Computed values

Within PBE, BaTiO2S (space group Pmm2) (-2.4% biaxial strain in the (010) plane) is found to have a calculated minimum vertical band gap of 1.466 eV.

matlockite PbFCl (space group P4/nmm) was studied in LDA, where its formation energy from the elements equals -1.99 eV atom⁻¹. As measured, it has a formation enthalpy of -534.7 kJ/mol (298 K).

Within vdW-DF-cx, K2LaScTe4 (space group C2/m) (remark: doubtful: it includes the strain energy of another functional's geometry) is found to have a formation energy from the elements of -1.38 eV atom⁻¹.

HfSeO5 (space group Pnma) was studied in PBE, where its calculated bandgap equals 2.78 eV.

layered α-lithium aluminium oxide (-1% biaxial strain in the (0001) plane) was studied in PBEsol, where its ΔE vs. the undeformed cell equals 2.817 meV atom⁻¹ and its average in-plane stress (tensile positive) equals -5.167 GPa.

Within PET-OMat-S (machine-learned potential), ordered Hf0.4Zr0.2Ti0.4N (space group I4/mmm) (-1.5% biaxial strain in the (001) plane) is found to have a ΔE vs. the undeformed cell of 9.372 meV atom⁻¹ and an average in-plane stress (tensile positive) of -9.365 GPa.

Within LDA, TiRhAl2 (space group I4/mmm) (on the lattice of TiCoAl2) is found to have a magnetization M of 0.31 μ_B/atom.

BiPFe2O6 (space group R3m) (spins ferromagnetic) was studied in PBEsol, where its formation energy from the elements equals -1.29 eV atom⁻¹.

YH3O3 (space group P63/m) (on the lattice of PrH3O3) was studied in PBE, where its nearest-neighbor distance averaged over all atoms equals 1.192 Å and its mean bond length between the Y site and its 15 nearest neighbours equals 2.647 Å.

HfSnO4 (space group Pmma) (-4.5% biaxial strain in the (100) plane, other dimensions held) was studied in PBEsol0, where its calculated minimum vertical band gap equals 5.986 eV.

Within PBEsol, ordered In0.5Al0.5As0.5Sb0.5 (space group P3m1) (+1% uniaxial strain along [11-20]) is found to have a lattice constant a of 4.293 Å, a c of 7.125 Å, a mass per unit volume of 4.909 g/cc, a nearest-neighbor distance averaged over all atoms of 2.610 Å, a minimum first-shell coordination distance d_min of Al of 2.565 Å and a longest Al–neighbour distance in the first coordination sphere of 2.668 Å.

Within LDA, Mn2Fe5PtB4 (space group Pm) is found to have a V/N of 8.8 Å³/atom.

Within r2SCAN, TaC (space group P-62m) is found to have a DOS within ~0.2 eV of EF of 0.540 states/eV per atom.

Fe7Co5Ni2 (space group P2/m) (-2% uniaxial strain along [001]) was studied in PBEsol, where its magnetization M equals 2.05 μ_B/atom.

Within PW91, YGa2Al3N6 (space group P3m1) (+3% biaxial strain in the (11-20) plane) is found to have a directionally averaged hole effective mass (harmonic mean) of 0.505 m_e, a ΔE vs. the undeformed cell of 22.14 meV atom⁻¹ and an average in-plane stress (tensile positive) of 9.780 GPa.

Within r2SCAN, Li3WCo4O8 (space group C2/m) is found to have a magnetization M of 0.06 μ_B/atom.

AlNbO4 (aluminum orthoniobate) (space group P-4m2) (at 5 GPa) was studied in MS2 (remark: doubtful), where its directionally averaged hole effective mass (harmonic mean) equals 1.061 m_e.

Within rSCAN, NiHgPb4 (space group I422) is found to have a calculated bandgap of 0.00 eV.

Within EAM (force field), AgCu2Al3 (space group P2/m) (+2.25% shear strain between [100] and [010]) (remark: doubtful: it relaxed to a cell whose proportions differ from the given one's by over 8%) is found to have a ΔE vs. the undeformed cell of 1.064 meV atom⁻¹ and a shear stress τ of 0.979 GPa.

ferroelectric lithium metatantalate (space group R3c) (+1.2% biaxial strain in the (0001) plane) was studied in PBE, where its perpendicular strain ε⊥ along the (0001) normal equals -0.688 %.

Y2PF3 (space group Cmmm) (at 6 GPa) was studied in PET-MAD-S 1.6 (machine-learned potential), where its lowest optical phonon frequency at Γ (imaginary shown as negative) equals -87.55 cm-1.

Within revPBE, ordered Ge0.125Si0.875 (space group P-4m2) (-2% biaxial strain in the (001) plane) is found to have a lowest optical phonon frequency at Γ (imaginary shown as negative) of 100.7 cm-1.

V2Ir3Cu3 (space group P-4m2) was studied in BLYP, where its magnetization M equals 0.21 μ_B/atom.

Within MACE-MPA-0 (machine-learned potential), LuBiIn2O6 (space group P-3m1) is found to have a Voigt–Reuss–Hill shear modulus of 51.62 GPa, an aggregate Young's modulus Y (VRH) of 138.1 GPa, a c11 of 210.8 GPa, a c12 of 124.5 GPa, a c13 of 104.0 GPa and a c33 of 195.0 GPa.

T′-Pr2CuO4 (space group I4/mmm) (+0.8% biaxial strain in the (001) plane) was studied in PET-OMat-S (machine-learned potential), where its ΔE vs. the undeformed cell equals 1.814 meV atom⁻¹ and its average in-plane stress (tensile positive) equals 2.528 GPa.

Nb3TiO8 (space group P2/m) was studied in PBEsol, where its DOS within ~0.4 eV of EF equals 0.470 states/eV per atom.

ScB3N4 (space group Imm2) was studied in r²SCAN+D3(BJ), where its mass per unit volume equals 2.622 g/cc, its nearest-neighbor distance averaged over all atoms equals 1.516 Å, its lattice constant a equals 2.647 Å, its lattice parameter b equals 12.57 Å, its c equals 5.080 Å and its mean bond length between the Sc site and its 3 nearest neighbours equals 1.837 Å.

Within PBEsol, AuCu3-type ThSn3 (space group Pm-3m) (-3% biaxial strain in the (001) plane, other dimensions held) is found to have a DOS within ~0.2 eV of EF of 0.679 states/eV per atom, an average Fermi velocity of 5.845 10⁵ m/s, a ΔE vs. the undeformed cell of 26.56 meV atom⁻¹ and an average in-plane stress (tensile positive) of -6.029 GPa.

Tl2TaNbS5O (space group Pmmm) (at 1 GPa) was studied in PBE (remark: doubtful), where its D(EF) equals 0.214 states/eV per atom.

Within PBEsol, Ca2TiSiO6 (space group P4/mmm) (-0.5% uniaxial strain along [110]) is found to have a lattice constant a of 3.740 Å, a c of 7.345 Å, a mass per unit volume of 4.075 g/cc, a nearest-neighbor distance averaged over all atoms of 1.962 Å, a minimum first-shell coordination distance d_min of O of 1.719 Å and a longest O–neighbour distance in the first coordination sphere of 1.870 Å.

Within AM05, Ta2Nb2CN3 (space group P-6m2) (+1.6% biaxial strain in the (0001) plane, other dimensions held) (remark: doubtful) is found to have a DOS within ~0.2 eV of EF of 0.401 states/eV per atom.

Within r2SCAN, wurtzite gallium monoarsenide (-1.2% biaxial strain in the (0001) plane) is found to have a ΔE vs. the undeformed cell of 3.720 meV atom⁻¹ and an average in-plane stress (tensile positive) of -2.232 GPa.